Within RPA@r2SCAN, LaScTa2O8 (P2) is found to have an energy of mixing from LaTaO4 and ScTaO4 in the P2/c structure of 57.8 meV/atom.